Computed values

rev-vdW-DF2 run on reaction Rh(acac)(cod)* → Rh(CH3C(O)CHC(CH2)O)(cod)* + H* on Rh(211), acac: acetylacetonate, cod: 1,5-cyclooctadiene (remark: this method puts whole depositions too far uphill) finished: ΔrE for separately adsorbed species = -1.09 eV
optB88-vdW//rev-vdW-DF2 run on reaction Ta(NH3)Cp(CO)2* → TaCp(CO)2* + NH3* on N-terminated ε-TaN(10-11) (remark: this method puts whole depositions too far uphill; a bond is so stretched that an adsorbate may be little more than its pieces; a pose with a barely broken bond is lower) finished: ΔrE for separately adsorbed species = -0.89 eV
r²SCAN+rVV10//rev-vdW-DF2 run on dissociation of MoOCl4* into MoOCl3* and Cl* on Si-terminated hexagonal MoSi2(10-11) (remark: this method puts whole depositions too far uphill) finished: ΔrE for separately adsorbed species = -0.67 eV
r²SCAN+rVV10 run on hydroxylated α-cristobalite SiO2(101) with 4.9 single silanols per nm², reaction O-SiMe2(NMe2)* + O3 → O-SiMe2(NMeCH2-OOOH)* (oxidant's insertion; following O-H* + SiMe2(NMe2)2 → O-SiMe2(NMe2)* + HNMe2; the grafted Si is bonded to one O of the surface), 1.63 nm² supercell (remark: not checked against measurements) finished: reaction energy ΔE, separated reactants → product = -2.11 eV, best-site reaction energy, separated reactants to product (best of the sites found) = -2.51 eV